First-principles data

[r²SCAN] InGaZnO4 (amorphous), Zn atom (bonded to 4 O; to 5 O without the defect; 3.74 Å from the defect) at an O vacancy holding one H (charge -1; as H on metal; the missing O was bonded to 2 In, 1 Ga and 1 Zn; nearest metals In at 1.6 Å, In at 2.0 Å, Zn at 2.2 Å, Ga at 3.3 Å and Ga at 3.4 Å) (remark: such values missed their lab check; a learned potential made the glass; metals trap two of the electrons, and in HSE06 such forms are almost never as stable as charge +1; the sign means little, as η is near 1): C_Q(⁶⁷Zn) = 18.0 MHz, EFG asymmetry parameter η = 0.96